Crystal  System  Theory  Remark  Result
hydroxylated monoclinic ZrO2(-111) facet bearing 4.5 bridging OH groups per square nanometer  reaction C3H9OSi* + H* → C3H10OSi at a full inhibitor layer of (dimethylamino)trimethylsilane (bound by SiMe3(NMe2) + H* → SiC3H9* + C2H7N; 3.0 per nm²), 1.33 nm² cell  transition-state theory on rev-vdW-DF2//r2SCAN+rVV10  r2SCAN+rVV10 missed its lab check on layers' densities and losses; the loss may only thin the layer  log10 of the net rate per site in s⁻¹ at 150 °C, for this reaction in the absence of competing ones -0.7; log10 of the net rate per site in s⁻¹ at 250 °C, for this reaction in the absence of competing ones 3.0; log10 of the net rate per site in s⁻¹ at 350 °C, for this reaction in the absence of competing ones 5.5; log10 of the net rate per site in s⁻¹ at 450 °C, for this reaction in the absence of competing ones 7.2
amorphous TiO2 with 4.1 OH per nm²  reaction [C2H5O]* + Ru(EtCp)2 → EtCp* + [C2H5O]Ru(EtCp) (Ru(EtCp)2 = bis(ethylcyclopentadienyl)ruthenium) at a full inhibitor layer of ethanol (bound by EtOH + OH* → C2H5O* + H2O; 4.1 per nm²), less one molecule per cell,, 1.46 nm² cell, gas at 10 Pa  transition-state theory on rev-vdW-DF2//r2SCAN+rVV10  not checked against measurements; from a constrained structure, not a true saddle; one patch of a glass that a learned potential made; the constraint may raise the top; the products lie above the transition state; the separated products may be too high; with estimated vibrations  log10 of the net rate per site in s⁻¹ at 150 °C, for this reaction in the absence of competing ones -25.9; log10 of the net rate per site in s⁻¹ at 250 °C, for this reaction in the absence of competing ones -21.3; log10 of the net rate per site in s⁻¹ at 350 °C, for this reaction in the absence of competing ones -18.1
clean ruthenium (0001) surface  reaction Hf(OtBu)4 → Hf(OtBu)3* + OtBu* (Hf(OtBu)4 = tetrakis(tert-butoxo)hafnium) at a full inhibitor layer of (dimethylamino)trimethylsilane (bound by SiMe3(NMe2) → SiC5H14N* + ½ H2; 1.9 per nm²), less one molecule per cell,, 1.57 nm² cell, gas at 10 Pa  transition-state theory on rev-vdW-DF2//r2SCAN+rVV10  not checked against measurements; an unconfirmed saddle; the product can fall back, so it assumes a further step that takes 1 s; with estimated vibrations  log10 of the net rate per site in s⁻¹ at 150 °C, for this reaction in the absence of competing ones -19.5; log10 of the net rate per site in s⁻¹ at 250 °C, for this reaction in the absence of competing ones -19.1; log10 of the net rate per site in s⁻¹ at 350 °C, for this reaction in the absence of competing ones -18.9
amorphous HfO2 film surface with an areal OH density of 6.7/nm²  reaction C4H10N* + H2O → BuNH2 + OH* at a full inhibitor layer of butylamine (bound by BuNH2 + OH* → C4H10N* + H2O; 4.2 per nm²), 1.19 nm² cell, gas at 10 Pa  transition-state theory on ωB97M-V//r2SCAN+rVV10  r2SCAN+rVV10 missed its lab check on layers' densities and losses; a higher saddle may lie on the way; a lower path may exist; an unconfirmed saddle; one patch of a glass that a learned potential made; with estimated vibrations  log10 of the net rate per site in s⁻¹ at 150 °C, for this reaction in the absence of competing ones -1.4; log10 of the net rate per site in s⁻¹ at 250 °C, for this reaction in the absence of competing ones -0.5; log10 of the net rate per site in s⁻¹ at 350 °C, for this reaction in the absence of competing ones 0.1; log10 of the net rate per site in s⁻¹ at 450 °C, for this reaction in the absence of competing ones 0.6